Computed values

the aqueous cleavage of the Si-C bond of Si(OH)3-CH3 (a cluster model of a low-k organosilicate) by water, no further explicit waters, etchant at 1 mol/L, an alternative to the lowest path found, dissociative path; PBE0-D3(BJ)/SMD//B3LYP-D4 (remark: this method missed its lab check); maximum Gibbs energy rise from the reactants or any minimum to a later transition state at 25 °C 214.7 kJ mol⁻¹